{"compound": "In5Ga2N7", "space_group": "I-4m2", "system": "Sn substituting for In (site 1 of 3), 10% Sn", "method": "r2SCAN+SOC", "calculated energy separation between the highest filled and lowest empty states [eV]": 0.000}
{"compound": "stannite Cu2ZnGeS4", "space_group": "I-42m", "system": "Te substituting for Cu, 1 in 8", "method": "DFT (LDA)", "calculated energy separation between the highest filled and lowest empty states [eV]": 0.000}
{"compound": "ordered SrSe0.8Te0.2", "space_group": "I4/m", "system": "arsenic-on-selenium substitution (As_{Se}), 1 in every 16 substituted", "method": "DD-r2SCANH", "calculated energy separation between the highest filled and lowest empty states [eV]": 1.755, "total spin moment per cell [μ_B]": 1, "highest spin moment of any atom [μ_B]": 0.621}
{"compound": "ordered Cd0.25Hg0.75Se", "space_group": "Pmn21", "system": "iodine-on-selenium substitution (I_{Se}) (site 1 of 3), 1 in every 16 substituted", "method": "rSCAN", "calculated energy separation between the highest filled and lowest empty states [eV]": 0.000}
{"compound": "Cs4Fe2O5", "space_group": "C2/c", "system": "zinc-on-iron substitution (Zn_{Fe}), 1 in every 8 substituted", "method": "HISS", "remark": "not the ground state", "calculated energy separation between the highest filled and lowest empty states [eV]": 2.168, "total spin moment per cell [μ_B]": 34, "highest spin moment of any atom [μ_B]": 3.931}
{"compound": "Pb3CdTe4", "space_group": "Cmmm", "system": "lithium-on-lead substitution (Li_{Pb}) (site 2 of 2), 1 in every 12 substituted", "method": "DFT (r2SCAN)", "calculated energy separation between the highest filled and lowest empty states [eV]": 0.000}
{"compound": "Sr2PbO4-type cadmium orthostannate", "system": "bromine-on-oxygen substitution (Br_{O}) (5-fold site), x_Br = 12.5%", "method": "BEEF-vdW", "calculated energy separation between the highest filled and lowest empty states [eV]": 0.000}
{"compound": "ordered In0.5Al0.5O", "space_group": "R-3m", "system": "neutral aluminum vacancy (V_{Al}), calculated in a cell of 28 atoms", "method": "AM05", "calculated energy separation between the highest filled and lowest empty states [eV]": 0.000}
{"compound": "LiAuP2", "space_group": "Cc", "system": "neutral gold vacancy (V_{Au}), calculated in a cell of 32 atoms", "method": "DFT-PBEsol", "calculated energy separation between the highest filled and lowest empty states [eV]": 0.000}
{"compound": "ε-indium monoselenide", "system": "beryllium-on-selenium substitution (Be_{Se}) (site 2 of 2), 1 in every 16 substituted", "method": "DD-RSH-CAM", "remark": "doubtful: the step to a band edge, which was taken from another method's bands, may not hold here", "calculated energy separation between the highest filled and lowest empty states [eV]": 0.000}
{"compound": "chalcopyrite magnesium germanium phosphide", "system": "molybdenum-on-germanium substitution (Mo_{Ge}), 1 in every 10 substituted", "method": "hybrid DFT (HSE06)", "calculated energy separation between the highest filled and lowest empty states [eV]": 0.997}
{"compound": "ordered In0.8Ga0.2N", "space_group": "R3m", "system": "oxygen-on-nitrogen substitution (O_{N}) (site 5 of 5), 1 in every 15 substituted", "method": "DFT-PBEsol", "calculated energy separation between the highest filled and lowest empty states [eV]": 0.000}